Task: estimate the PBE+D3(BJ) result for tantalum replacing tungsten in NbWS$_4$ [P$\bar{6}$m2] (1 out of 4).
Answer: lattice constant a 3.248 Å, lattice constant c 11.97 Å, mean distance from the doped site to its 6 nearest neighbours 2.454 Å and change in volume per atom 1.357 %

Q: What does r²SCAN give for arsenic replacing germanium (site 6 of 6) in ordered Si$_{0.5}$Ge$_{0.5}$ [P1] (1 out of 24)?
A: The lattice constant a is 3.912 Å, the lattice constant b is 6.809 Å, the lattice constant c is 10.38 Å, the mean distance from the doped site to its 4 nearest neighbours is 2.444 Å and the change in volume per atom is -0.036 %.